Calculated properties

orthorhombic Hf$_{2}$NbB$_{4}$ (Immm, No. 71); GGA-PBEsol; density of states within about 0.2 eV of the Fermi level: 0.353 states/eV per atom
Sc2Ag (I4/mmm); TPSS; density of states within about 0.2 eV of the Fermi level: 1.892 states/eV per atom; mean Fermi velocity: 1.956 10⁵ m/s
Li2RhGa (F-43m), -2.4% biaxial strain in the (001) plane; PBEsol+DMFT; largest lasting moment of a d shell in the paramagnet: 0.016 μB; largest instantaneous moment of a d shell: 1.083 μB; mass enhancement of the quasiparticles: 1.054
trigonal Sn$_{5}$SiGe$_{6}$ (P3m1, No. 156), -3% biaxial strain in the (0001) plane, other dimensions held; MS-B86bl; density of states within about 0.4 eV of the Fermi level: 0.079 states/eV per atom
CaCuAuSn2 (P2/c); r2SCAN meta-GGA; volume: 23 Å³/atom
monoclinic Zr$_{4}$HfMoN$_{6}$ (C2/m, No. 12); PET-OMat-S (machine-learned potential) (remark: without LO-TO splitting); highest zone-center phonon: 718 cm-1
MgCoIr2B (P4/mmm); RPA@r2SCAN; formation energy: -0.2 eV/atom
ZnMg5Se4Te2 (P3m1); PET-OMat-S (machine-learned potential) (remark: without LO-TO splitting); highest zone-center phonon: 313 cm-1
monoclinic ordered Hf$_{0.25}$Zr$_{0.75}$S$_{2}$ (C2/m, No. 12), +3.6% shear strain between [010] and [100]; r2SCAN+D3(BJ); mean distance to the nearest neighbour: 2.546 Å; shortest distance from Hf to its first shell of neighbours: 2.535 Å; longest distance from Hf to its first shell of neighbours: 2.546 Å
monoclinic Ag$_{7}$Cu$_{3}$ (C2/m, No. 12), at 12 GPa; HSE06 hybrid DFT; volume: 15 Å³/atom
trigonal neptunium trihydride (P$\bar{3}$m1, No. 164), +3.6% biaxial strain in the (0001) plane; HSE06 hybrid DFT; calculated band gap: 0.0 eV
AuCu7 (Fm-3m); GFN1-xTB (tight binding); bulk modulus: 82 GPa
orthorhombic Ga$_{5}$Sb$_{2}$AsTe$_{3}$ (Pmm2, No. 25); HSE06 hybrid DFT; calculated smallest direct gap: 0.614 eV
monoclinic sodium calcium hafnium telluride (Na₂CaHfTe₄) (P2/m), -1% (010) biaxial strain; GGA-PBEsol; energy relative to the unstrained cell: 1.192 meV/atom; mean in-plane stress, positive in tension: -0.656 GPa
trigonal Nb$_{2}$ZrSeTe$_{5}$ (P3m1, No. 156); rev-vdW-DF2; density of states within about 0.2 eV of the Fermi level: 0.672 states/eV per atom
cubic As$_{4}$GeS$_{8}$ (F$\bar{4}$3m, No. 216), at 4.5 GPa; HSE06 hybrid DFT; onset of strong absorption (10 per μm): 2.331 eV; reflectance at 589 nm: 35.60 %; refractive index at 589 nm: 3.957; extinction coefficient at 589 nm: 0.068; refractive index at 193 nm: 1.878; extinction coefficient at 193 nm: 2.243
orthorhombic Co$_{2}$PtNi (Amm2, No. 38), -4.5% biaxial strain in the (100) plane, other dimensions held; GGA-PBEsol (remark: doubtful: the average over energy may be far from the value at the Fermi level itself, and can even change the other way); density of states within about 0.2 eV of the Fermi level: 0.920 states/eV per atom; spin polarisation near the Fermi level: -63.77 %
rhombohedral RhAgF$_{6}$ (R$\bar{3}$, No. 148); r2SCAN meta-GGA (remark: doubtful); lattice constant c: 14.51 Å
rhombohedral Cu$_{2}$MoCl$_{6}$ (R$\bar{3}$, No. 148), -0.75% biaxial strain in the (0001) plane; HSE06+D3(BJ); magnetic moment: 0.2 μB/atom
monoclinic VPtS$_{2}$Te$_{2}$ (P2/m, No. 10); r2SCAN+D3(BJ); magnetic moment: 0.3 μB/atom
C6H8Cl2N2Ni (P2/c); r2SCAN+rVV10; calculated band gap: 1.2 eV
triclinic C$_{20}$H$_{14}$MnS$_{10}$ (P$\bar{1}$, No. 2); TASK; largest spin moment on one atom: 3.957 μB
tetragonal CH$_{4}$N$_{2}$Se (P$\bar{4}$2$_{1}$m, No. 113), +3% biaxial strain in the (001) plane; r2SCAN+D3(BJ) (remark: doubtful); hole mass (harmonic mean over directions): 2.360 m_e
CsKMgPb (Ama2); GGA-PBEsol; formation energy: -0.1 eV/atom